First-principles data

Calculations on CrRh4 (space group I4/m) with DFT-PBEsol yield a net magnetic moment μ of 0.26 μB per atom.

Calculations on orthorhombic copper metagermanate (-0.5% uniaxial strain along [010]) with rVV10 (remark: not the ground state) yield a net magnetic moment μ of 0.20 μB per atom.